Task: estimate the r²SCAN+rVV10 result for a (001) slab of ScGa2AlO6 (C2/c) (thickness t = 7.7 Å).
Answer: electron affinity (EA) 3.72 eV

Q: What does DFT-PBEsol give for the (100) surface of KPbF2Br (Cmcm) (8.9 Å film)?
A: The electron affinity (EA) is 2.25 eV.

Q: What does rVV10 give for a 2D form of ordered PdSe0.5S1.5 (Pc) (1-layer-thick film)?
A: The electron affinity (EA) is 4.79 eV.

Task: estimate the N12-SX result for a (010) slab of Ti2N2O (Cmc21) (thickness t = 9.0 Å).
Answer: electron affinity (EA) 2.16 eV

Q: What does DFT (r2SCAN) give for a (10-10) film of Be3N2 (about 7 Å thick, with Mn for the outermost Be) (remark: doubtful)?
A: The electron affinity (EA) is 2.91 eV.

Task: estimate the HSE12s result for a (11-20) slab of CdAlSbSe (R3m) (thickness t = 15.2 Å).
Answer: electron affinity (EA) 3.83 eV

Q: What does DFT-PBEsol give for a (100) slab of Cs2TiClBr5 (I4mm) (thickness t = 11.2 Å)?
A: The electron affinity (EA) is 4.86 eV.

Task: estimate the DFT (LDA) result for a (101) slab of α-TeO2 (P41212) (thickness t = 4.1 Å).
Answer: electron affinity (EA) 3.94 eV

Task: estimate the hybrid DFT (HSE06) result for the (001) surface of SrZnF4 (I41/a) (8.7 Å film).
Answer: electron affinity (EA) 2.36 eV

Task: estimate the HSE12s+SOC result for a (001) slab of Y2SnTe4 (C2/m) (thickness t = 13.5 Å).
Answer: electron affinity (EA) 4.35 eV

Q: What does HISS give for a 2D form of TiMo2S5Se (Cm) (2 ML) (remark: doubtful: this k-mesh is coarse for a metal)?
A: The electron affinity (EA) is 5.92 eV.

Q: What does HSE03 give for a (010) slab of Li2PbGeS3Se (Cm) (thickness t = 13.8 Å)?
A: The electron affinity (EA) is 2.93 eV.